Calculated properties

orthorhombic CaCdZn2O4 (Amm2, orthorhombic), biaxially strained by +1.5% in the (010) plane by PBEsol+SOC → calculated Eg^dir 0.718 eV
tusionite (MnB2SnO6) by PBE+U → E_f -2.5 eV/atom
monoclinic CrTiCN (Cm, monoclinic), biaxially strained by -1.5% in the (001) plane by DFT-LDA → electronic DOS in a window of about ±0.4 eV centered on the Fermi energy 0.553 states/eV per atom, max. atomic spin moment ms 1.109 μB
orthorhombic Zn7HgSe6Te2 (Amm2, orthorhombic), lattice fixed to that of Cd7HgSe6Te2 by GGA-PBEsol (remark: doubtful: the gap is so narrow that the bands may be crossed or inverted) → calculated band gap 0.1 eV
NaZn2Ta3O10 (P4/mmm) by B3LYP → calculated band gap 1.8 eV
In4P2AsSb (Pmm2), +1.5% uniaxial strain along [010] by GFN1-xTB (tight binding) → energy difference ΔE with respect to the unstrained lattice 0.963 meV per atom, uniaxial stress (+ tensile, − compressive) 0.744 GPa
tetragonal Ge2CO2 (I-4m2, tetragonal), biaxially strained by -0.8% in the (001) plane by PBE+D3(BJ) → unit-cell parameter a 3.106 Å, c 12.55 Å, ρ_calc 5.190 g/cm^3, mean NN distance 1.841 Å, minimum first-shell coordination distance d_min of O 1.818 Å, distance from O to its farthest first-shell neighbor 1.818 Å
monoclinic InSc3O6 (Cm, monoclinic) by GGA-PBEsol → calculated Eg^dir 3.663 eV